Computed values

rigid-ion Morse (force field) predicts that rhombohedral Zn2SnSiO6 (R3, #146) ((0001) biaxial strain, ε_∥ = +2.4%, ε_⊥ = 0) has an energy difference ΔE with respect to the unstrained lattice of 15.53 meV atom⁻¹ and a direction-averaged in-plane stress σ_ip (positive for tension) of 9.504 GPa. GGA-PBE predicts that cubic CsGeBr3 has a directional harmonic mean hole mass ⟨1/m_h*⟩⁻¹ of 0.082 m0. PET-OMat-S (machine-learned potential) predicts that tetragonal CeFeCoGe2 (I-4m2, #119) has an arithmetic mean of the Voigt and Reuss shear moduli of 67.05 GPa, a modulus of elasticity (Hill average) of 167.9 GPa, a C11 of 191.6 GPa, a C12 of 86.20 GPa, a C13 of 74.16 GPa and a C33 of 168.9 GPa. HSE06@PBE gives a 2D sheet of Al6TeSe3S2 a computed smallest direct gap of 2.743 eV. GGA-PBE gives cubic double perovskite Sr2AlTaO6 a ⟨ε_∞⟩ of 4.340, a long-wavelength refractive index n_∞ averaged over polarisation directions of 2.083, a n_e − n_o of 0.000 and a lowest zone-centre optic mode frequency (negative when imaginary) of -35.53 1/cm. GGA-PBE gives GaInSb2 (C2/m) (remark: without LO-TO splitting) a highest-frequency Γ mode without LO–TO splitting of 131 1/cm. MACE-MPA-0 (machine-learned potential) predicts that Mn3Co6Ga2Si (P-3m1) has a C44 of 85.42 GPa. DFT-LDA gives tetragonal CsLaSn2S6 (P4/mmm, #123) an electronic DOS in a window of about ±0.2 eV centered on the Fermi energy of 0.181 states/eV per atom. GGA-PBEsol predicts that cuprite Cu2O (-1.5% equibiaxial strain in (001)) has a lowest zone-centre optic mode frequency (negative when imaginary) of 65.29 1/cm. HSE gives tetragonal CaPb2Zr3O9 (P4mm, #99) a computed smallest direct gap of 4.555 eV. GGA-PBEsol gives Ba2ZrTiO6 (Fm-3m) a theoretical density of 6.263 g/cm^3, an average nearest-neighbour interatomic distance of 2.170 Å, a unit-cell parameter a of 8.146 Å and an average Ba-site bond length (8 nearest neighbors) of 2.881 Å. PET-OMat-S (machine-learned potential) gives cubic Ti3Ag (Pm-3n, #223) a formation energy from the elements of 0.0 eV/atom. HSE06@PBE predicts that hexagonal CsInO2 (P63/mmc, #194) (pressurized to 8 GPa) has a computed band-gap energy of 4.0 eV. DFT-LDA gives trigonal CdHgS2 (P3m1, #156) (remark: doubtful: the gap is so narrow that the bands may be crossed or inverted) a computed band-gap energy of 0.1 eV. GGA-PBEsol predicts that hexagonal ScTlS2 (P63/mmc, #194) (-1% equibiaxial strain in (10-10)) has an atomic volume of 22 Å^3/atom. HSEsol gives ScGa2Al3N6 (Cm) a computed band-gap energy of 4.4 eV. GGA-PBEsol gives rhombohedral GdZnPO (R-3m, #166) (-0.5% uniaxial strain parallel to [1-100]) a largest single-site spin moment (m_max) of 6.762 Bohr magnetons, an energy difference ΔE with respect to the unstrained lattice of 0.233 meV atom⁻¹ and a σ_uniaxial (tensile > 0) of -0.816 GPa. GGA-PBE gives InAlAsSb (Pmm2) (remark: without LO-TO splitting) a highest-frequency Γ mode without LO–TO splitting of 318 1/cm. PBE+D3(BJ) predicts that WReSe4 (P21/m) (at 6 GPa) has a unit-cell parameter a of 5.813 Å, a b lattice parameter of 3.227 Å, a c of 11.94 Å, a theoretical density of 10.25 g/cm^3 and an average nearest-neighbour interatomic distance of 2.505 Å. PET-MAD-S 1.6 (machine-learned potential) gives rhombohedral BiAlO3 (R3m, #160) (pressurized to 2.5 GPa) an atomic volume of 11 Å^3/atom. GGA-PBE predicts that orthorhombic AuAgHg2 (Pmm2, #25) (-1.5% equibiaxial strain in (001)) has a total density of states (TDOS) at E_F of 0.322 states/eV per atom. GGA-PBE gives tetragonal Sr2SnTiO6 (P4/mmm, #123) an atomic volume of 13 Å^3/atom. DFT-LDA gives tetragonal CuSe3 (P4/mmm, #123) (remark: doubtful) an electronic DOS in a window of about ±0.2 eV centered on the Fermi energy of 0.349 states/eV per atom and a mean carrier speed at the Fermi energy of 11.94 10⁵ m/s. GGA-PBEsol predicts that cubic Ir3Al (Pm-3m, #221) (remark: without LO-TO splitting) has a highest-frequency Γ mode without LO–TO splitting of 272 1/cm. rev-vdW-DF2 gives SnSiTe2F2 (Pmn21) an electron effective mass m* of 0.43 m0. HSE predicts that monoclinic MnSbTe3 (C2/m, #12) has a largest single-site spin moment (m_max) of 3.857 Bohr magnetons. GGA-PBEsol gives cubic RuSi2 (Fm-3m, #225) (same cell size and shape as CoSi2) a lowest zone-centre optic mode frequency (negative when imaginary) of 389.0 1/cm. GGA-PBEsol predicts that triclinic YSc2In2N5 (P-1, #2) has a transverse acoustic velocity v_T in polycrystalline form of 4.129 km/s and a Θ_D (elastic) of 590.5 K. r²SCAN predicts that trigonal Hg2SSe (P3m1, #156) has an atomic volume of 28 Å^3/atom. GGA-PBE predicts that tetragonal CeTi2Sn2Sb (P4mm, #99) has a computed band-gap energy of 0.0 eV. GGA-PBE gives rhombohedral PbGeO3 (R3c, #161) a formation energy from the elements of -1.3 eV/atom. MACE-MPA-0 (machine-learned potential) gives Ba2AlTaO6 (P4/mmm) a lowest zone-centre optic mode frequency (negative when imaginary) of 56.89 1/cm.